Calculated properties

Task: estimate the r2SCAN+rVV10 result for a single P atom adsorbed on Ru(10-10) (remark: not checked against measurements; the slab's magnetism may be an artefact).
Answer: energy change on adsorbing an isolated atom on the surface (negative if bound) -6.221 eV

Q: What does r2SCAN+rVV10 give for a single Cu adatom on two layers of pseudomorphic Zn on Cu(100) (remark: this method missed its lab check on metal adatoms; a lower site may have been missed; the adatom is metastable, as it's lower once it enters or rearranges the surface; the adatom is partly embedded, or the surface buckles under it; the added element's arrangement is assumed)?
A: The energy change on adsorbing an isolated atom on the surface (negative if bound) is -3.549 eV.

Task: estimate the r2SCAN+rVV10 result for one Pt atom adsorbed on the Rh(111) slab with an applied equibiaxial tensile strain of 3% (remark: this method missed its lab check on metal adatoms; the slab's magnetism may be an artefact).
Answer: energy change on adsorbing an isolated atom on the surface (negative if bound) -4.940 eV

Task: estimate the RPBE result for a single Na adatom on W(110) (remark: the same calculation in r2SCAN+rVV10 missed its lab check on metal adatoms).
Answer: energy change on adsorbing an isolated atom on the surface (negative if bound) -1.980 eV

Task: estimate the r2SCAN+rVV10 result for a single Ti atom adsorbed on Au(100) (remark: this method missed its lab check on metal adatoms; the adatom is metastable, as it's lower once it enters or rearranges the surface; functionals disagree on its spin).
Answer: energy change on adsorbing an isolated atom on the surface (negative if bound) -4.454 eV

Task: estimate the r2SCAN+rVV10 result for a single Mo adatom on Al(111) with W in a quarter of its top layer (remark: this method missed its lab check on metal adatoms; the adatom is partly embedded, or the surface buckles under it; the added element's arrangement is assumed).
Answer: energy change on adsorbing an isolated atom on the surface (negative if bound) -3.752 eV

Q: What does r2SCAN+rVV10 give for an individual Mo adatom on Pt(111) in the presence of 0.25 ML of coadsorbed N (remark: this method missed its lab check on metal adatoms; the adatom is metastable, as it's lower once it enters or rearranges the surface; the program warned about an electronic state; the added element's arrangement is assumed)?
A: The energy change on adsorbing an isolated atom on the surface (negative if bound) is -4.950 eV.

Task: estimate the DFT-PBEsol result for a lone Mg adatom on an octahedrally coordinated (1T) PtSe2 monolayer (remark: the same calculation in r2SCAN+rVV10 missed its lab check on metal adatoms).
Answer: energy change on adsorbing an isolated atom on the surface (negative if bound) -0.959 eV